Al3P2As (P3m1), +0.75% uniaxial strain along [1-100]; PET-OMAD-S (machine-learned potential); volume per atom 21 Å3/atom
Sn2AsS (R-3m); SCAN+rVV10; calculated energy gap 0.0 eV
In7Sn2 (P-31m, #162), +1.6% (11-20) biaxial strain, out-of-plane dimension fixed; HSE06 hybrid DFT; min. optical phonon freq. at Γ (imag. as negative) 28.50 cm⁻¹
CaAuZn3 (I4mm, #107); DFT (PBEsol) (remark: without LO-TO splitting); highest optical phonon frequency at Γ 203 cm⁻¹
VPd2 (Immm), -1.6% uniaxial strain along [001]; PET-MAD-S 1.6 (machine-learned potential); strain-induced change in total energy 1.947 meV per atom; tension-positive uniaxial stress -2.925 GPa
HfTiP (P-62m); DFT (PBEsol); resistivity ρ at 300 K 92 micro-ohm cm
YHfP2 (C2/m); BEEF-vdW; volume per atom 20 Å3/atom
Ca2CdZnSe4 (Amm2, #38); DFT (PBEsol); volume per atom 29 Å3/atom
ordered Ba0.25Sr0.75O (Pm-3m, #221); DSH; calculated energy gap 5.5 eV
LiYBr4 (C2/m, #12); GAM (remark: doubtful: it includes the strain energy of another functional's geometry); formation enthalpy -1.7 eV atom⁻¹
Cs3Au2Br (Immm, #71); r2SCAN meta-GGA; directionally averaged hole effective mass (harmonic mean) 1.040 m0
NbAu4 (I4/m), -1.6% uniaxial strain along [001]; r2SCAN meta-GGA; unit-cell edge length a 6.453 Å; c 4.170 Å; density 16.84 g/cm3; average nearest-neighbor distance 2.864 Å; shortest bond length from Au to its first coordination sphere 2.863 Å; maximum distance from Au to its first-shell neighbors 2.966 Å
ZrIr2Zn (P4/mmm, #123); HSE06 hybrid DFT; elastic constant C13 197.3 GPa; elastic constant C33 293.5 GPa; elastic constant C44 109.7 GPa; Hill-averaged Poisson ratio 0.328; isotropic aggregate V_P 4.800 km s⁻¹; transverse sound velocity v_t of the polycrystalline aggregate 2.426 km s⁻¹
Mg3Hg2ZnTe6 (P3m1); r2SCAN meta-GGA; m_e* 0.08 m0
Rh2Ni3 (Immm); HSE06 hybrid DFT (remark: doubtful: the cell isn't fully relaxed); volume per atom 12 Å3/atom
Ir3RhCu (Cm, #8); PET-OMat-S (machine-learned potential); volume per atom 14 Å3/atom